Al(N(CH3)2)F2 fragment on the aluminum-terminated NiAl(100) surface was studied in rev-vdW-DF2 (remark: this method missed its lab check on binding energies), where its Gibbs adsorption energy within the harmonic approximation at 200 °C and 10 Pa equals -1.66 eV, its Gibbs adsorption energy within the harmonic approximation at 300 °C and 10 Pa equals -1.37 eV and its Gibbs adsorption energy within the harmonic approximation at 400 °C and 10 Pa equals -1.09 eV. AlH2(Me-amd) adsorbed on Al-terminated Ni2Al3(10-11) (Me-amd: N,N'-dimethylacetamidinate) was studied in r2SCAN+rVV10//rev-vdW-DF2 (remark: the same calculation in rev-vdW-DF2 missed its lab check on binding energies), where its Gibbs adsorption energy within the harmonic approximation at 200 °C and 10 Pa equals -1.49 eV, its Gibbs adsorption energy within the harmonic approximation at 300 °C and 10 Pa equals -1.14 eV and its Gibbs adsorption energy within the harmonic approximation at 400 °C and 10 Pa equals -0.79 eV. Within RPBE//rev-vdW-DF2, HF adsorbed on Al/Cu-terminated η2-CuAl(001) (axes b < c < a) (remark: the same calculation in rev-vdW-DF2 missed its lab check on binding energies) is found to have a Gibbs adsorption energy within the harmonic approximation at 200 °C and 10 Pa of 0.86 eV, a Gibbs adsorption energy within the harmonic approximation at 300 °C and 10 Pa of 1.07 eV and a Gibbs adsorption energy within the harmonic approximation at 400 °C and 10 Pa of 1.28 eV.